Calculated properties

| Formula | Space group | System | Method | Remark | Result |
|---|---|---|---|---|---|
| Ta$_2$Co | I4/mcm | W$_{\mathrm{Ta}}$ defect, 1/16 substitution | DFT (r2SCAN) | - | a 6.073 Å; c lattice constant 4.949 Å; avg. dopant–NN distance (15 neighbors) 2.954 Å; relative variation of the volume per atom -0.566 % |
| MgB$_4$ | Pnma | Sc$_{\mathrm{Mg}}$ defect, 1/8 substitution | DFT (r2SCAN) | - | a 5.400 Å; cell length b 4.375 Å; c lattice constant 7.523 Å; avg. dopant–NN distance (5 neighbors) 2.486 Å; relative variation of the volume per atom 0.059 % |
| stannite Ag2CdGeSe4 | I-42m | - | DFT (r2SCAN) | - | a 5.895 Å; c lattice constant 12.18 Å |
| Mg$_2$SnSiP$_4$ | I$\bar{4}$ | - | DFT (r2SCAN) | - | a 5.800 Å; c lattice constant 10.89 Å |
| MnFe$_2$Ga | Immm | - | DFT (PBEsol) | - | a 2.947 Å; cell length b 3.980 Å; c lattice constant 7.887 Å; density 8.483 g cm⁻³; ⟨d$_{NN}$⟩ 2.427 Å; minimum interatomic distance 2.411 Å |
| wolframite-type MgWO4 | P2/c | Se substituting for O (next to 1 W), 1 in 16 | hybrid DFT (HSE06) | - | a 4.906 Å; cell length b 6.221 Å; c lattice constant 4.887 Å; average distance from the dopant atom to the nearest neighboring atom 2.288 Å; relative variation of the volume per atom 12.87 % |
| LiLa$_2$FeO$_6$ | R$\bar{3}$ | - | DFT (r2SCAN) | not the ground state | a 5.446 Å; c lattice constant 13.09 Å |
| ordered Mg$_{0.125}$Cd$_{0.875}$Te | R3m | Se$_{\mathrm{Te}}$ defect (site 2 of 8), 1/24 substitution | DFT (r2SCAN) | - | a 4.618 Å; c lattice constant 90.40 Å; avg. dopant–NN distance (4 neighbors) 2.692 Å; relative variation of the volume per atom -0.803 % |
| MgGa$_2$Se$_2$Te$_2$ | P1 | - | DFT (r2SCAN) | - | a 5.967 Å; cell length b 6.035 Å; c lattice constant 6.981 Å |
| Mo3Ge2Si4 | I4/mmm | Bi substituting for Ge, 25% Bi | DFT (r2SCAN) | - | a 3.276 Å; c lattice constant 24.51 Å; avg. dopant–NN distance (10 neighbors) 2.830 Å; relative variation of the volume per atom 5.009 % |
| Ca$_8$As$_5$Se | I$\bar{4}$ | Si$_{\mathrm{As}}$ defect (site 1 of 2), 1/10 substitution | DFT (r2SCAN) | - | a 8.941 Å; c lattice constant 8.912 Å; avg. dopant–NN distance (8 neighbors) 3.148 Å; relative variation of the volume per atom 0.453 % |
| AuZnGe | F$\bar{4}$3m | Ni$_{\mathrm{Zn}}$ defect, 1/8 substitution | DFT (r2SCAN) | - | a 6.055 Å; avg. dopant–NN distance (4 neighbors) 2.502 Å; relative variation of the volume per atom -1.379 % |
| Ru2Co5Cu5 | P3m1 | - | DFT (r2SCAN) | - | a 2.559 Å; c lattice constant 24.75 Å |
| Mg$_3$ScZr$_2$ | C2/m | - | DFT (r2SCAN) | - | a 20.01 Å; cell length b 3.156 Å; c lattice constant 10.13 Å |
| Na$_2$MnTeO$_6$ | R3 | N$_{\mathrm{O}}$ defect (3-fold site), 1/24 substitution | DFT (r2SCAN) | doubtful | a 5.118 Å; c lattice constant 15.89 Å; avg. dopant–NN distance (2 neighbors) 1.936 Å; relative variation of the volume per atom 0.479 % |
| ScAl5N6 | P3m1 | - | hybrid DFT (HSE06) | - | a 3.163 Å; c lattice constant 15.24 Å |